scalar-relativistic ωB97M-V gives the Mg–Ar pair (neutral atoms, isolated) (lowest electronic state found, classical scattering, repulsive part of the potential, vs. center-of-mass energy) (remark: not checked against measurements) a momentum-transfer cross section at 100 eV of 3.12 Å², a momentum-transfer cross section at 300 eV of 1.57 Å², a momentum-transfer cross section at 1000 eV of 0.707 Å² and a momentum-transfer cross section at 3000 eV of 0.287 Å².
PBEsol (partly with r2SCAN force constants) + T-matrix and Boltzmann transport predicts that substitutional arsenic on the gallium site in GaN (neutral, defect concentration 1 × 10²⁰ cm⁻³) (remark: the same calculation in r2SCAN missed its lab check) has a κ<sub>L</sub> (⊥ c, 300 K) of 107 W/(m·K) and a κ<sub>L</sub> ∥ c at 300 K of 89.9 W/(m·K).
transition-state theory on optB88-vdW//r2SCAN+rVV10 gives tricarbonyl(1,3-cyclohexadiene)ruthenium adsorbed on a full inhibitor layer of butylphosphonic acid (bound by BuPO3H2 + OH* → PC4H10O3* + H2O; 0.7 per nm²) on methylated amorphous SiO2 (a model of SiOCH), with 2.8 Si-CH3 and 1.4 OH per nm² (1.45 nm² cell) (remark: not checked against measurements; one patch of a glass that a learned potential made; the slab may have a lower form; with estimated vibrations) an activation energy for molecular desorption from the Arrhenius equation at 250 °C of 0.78 eV, a log10 k<sub>des</sub> (k<sub>des</sub> in s⁻¹) for desorption of the intact molecule at 150 °C of 8.8, a log10 k<sub>des</sub> (k<sub>des</sub> in s⁻¹) for desorption of the intact molecule at 250 °C of 10.6 and a log10 k<sub>des</sub> (k<sub>des</sub> in s⁻¹) for desorption of the intact molecule at 350 °C of 11.7.
ωB97M-V//ωB97X-D3(BJ) gives the gas-phase release of a singly charged chlorine cation from TiCl(NH<sub>2</sub>)<sub>2</sub>⁺ to form Ti(NH<sub>2</sub>)<sub>2</sub> (remark: not checked against measurements) a reaction energy for dissociation at 0 K of 10.65 eV.
a collision-limit estimate on ωB97M-V//PBE0-D3(BJ) gives the gas-phase reaction ZrBr(OMe)3 → Zr(OMe)3 + Br (remark: not checked against measurements) a log10 of an upper bound on the high-pressure rate constant in s⁻¹ at 200 °C of -29.7, a log10 of an upper bound on the high-pressure rate constant in s⁻¹ at 300 °C of -21.4 and a log10 of an upper bound on the high-pressure rate constant in s⁻¹ at 400 °C of -15.5.
r2SCAN-D4//rev-vdW-DF2 predicts that gaseous LaC12H42N3Si6 in the saturated vapor over solid La2(C4H14NSi2)6 (C4H14NSi2 has SMILES C[SiH](C)[N-][SiH](C)C) (2 formula units per primitive cell of the P-1 molecular crystal) (remark: the same calculation in rev-vdW-DF2 missed its lab check on differences between like compounds; melting and decomposition are ignored; this method overstates metal-organics' vapor pressures, on average over tenfold) has a vapour-phase mole fraction at the temperature where the vapour pressure reaches 1 Torr of 1.
optB86b-vdW on r2SCAN geometries gives Ag on Re's site in Re (P63/mmc) (remark: not checked against measurements) an E<sub>sol</sub>(Ag) vs. bulk Ag of 1.73 eV.
DFT-PBEsol gives randomly placed Al atoms on Mo sites in Al5Mo (R-3c) (6.2 per 100 lattice sites, or 38% of the Mo sites) an rms displacement u<sub>rms</sub> of atoms from their lattice sites of 0.06 Å and a largest principal strain against the perfect crystal at equal volume (in any cell, uncertain by up to 2 points) of 1.9 %.
harmonic transition-state theory on RPBE//rev-vdW-DF2 predicts that the reaction CHNC* + O* → CNC* + OH* on Co(0001) has a log10 k<sub>fwd</sub> (s⁻¹ per site, unit coverages) at 200 °C of 0.5, a log10 k<sub>fwd</sub> (s⁻¹ per site, unit coverages) at 300 °C of 2.7, a log10 k<sub>fwd</sub> (s⁻¹ per site, unit coverages) at 400 °C of 4.3 and a log10 k<sub>b</sub> (s⁻¹ per site, unit coverages) at 300 °C of 5.8.
DD-PBE0 gives O at an interstitial site in amorphous In-Ga-Zn oxide (In:Ga:Zn = 1:3:6 at. ratio) (at a site where it rests at charge 0 as a peroxide ion, with O bonded to Ga at 1.92 Å, Zn at 2.02 Å, and O bonded to Zn at 2.05 Å, Zn at 2.06 Å, In at 2.65 Å, Fermi level at the conduction band minimum, against ½O2) (remark: a learned potential made the glass; not checked against measurements, and a related check on crystals missed; one site in one model) a formation energy in charge state 0 of 1.17 eV and a formation energy in charge state -2 of -2.05 eV.
r2SCAN+rVV10 predicts that an isolated Ti adatom on the bare TiC(100) surface (remark: this method missed its lab check on barriers) has a hopping barrier along the easiest diffusion direction of 0.446 eV.
B2GP-PLYP-D3(BJ)//ωB97X-D3(BJ) gives the gas-phase dissociative electron attachment e⁻ + BMeCl → BMe + Cl⁻ (remark: not checked against measurements) a thermochemical threshold E<sub>th</sub>(0 K) of 0.61 eV.
LAK + Landauer transport predicts that interstitial nitrogen at the Σ3 (111)[1-10] symmetric tilt grain boundary in NiAl with the CsCl structure (number of solute atoms per unit GB area = 7.04 nm⁻²) (remark: the same calculation in r2SCAN missed its lab check on pure metals' clean boundaries; may not be converged) has a change in specific resistance relative to the clean grain boundary of 0.322 fΩ m², a resistance-area product of 1.04 fΩ m², an average probability of electron reflection of 52.8 % and a ballistic Landauer conductance per unit area of 0.5083 ×10¹⁵ S/m².
r2SCAN with semicore states predicts that an O atom (bonded to 1 In, 1 Ga and 1 Zn at 1.85 to 2.13 Å) in low-density non-crystalline InGaZnO<sub>4</sub> (mass density 4.75 g/cm³) (pristine, quenched model 6) (remark: such values missed their lab check; a learned potential made the glass; the sign means little, as η is near 1) has a ¹⁷O quadrupole coupling constant (C_Q) of 5.13 MHz.
optB88-vdW//rev-vdW-DF2 gives the H-transfer step from adsorbed CH<sub>3</sub>C(CH<sub>2</sub>)CH<sub>3</sub> to the Ru(0001) surface, CH<sub>3</sub>C(CH<sub>2</sub>)CH<sub>3</sub>* → CH<sub>3</sub>C(CH<sub>2</sub>)CH<sub>2</sub>* + H* (remark: not checked against measurements) a surface reaction energy ΔE, each adsorbate in its own cell of -0.34 eV.
DFT-PBEsol predicts that Mo(210) (Im-3m) (unreconstructed (110) vicinal) (remark: not checked against measurements) has a surface energy of 3.48 J/m2. In experiments on Mo (Im-3m), the mean surface energy is 1.96 J/m² (solid at melting point).